DFT results

revPBE run on TiSi (titanium monosilicide) [Cmmm], (010) surface, thickness t = 8.4 Å finished: WF = 3.46 eV
LDA run on (101̄0) GeSn surface [P6₃mc], 3.7 Å film with H-terminated surfaces finished: electron affinity = 3.66 eV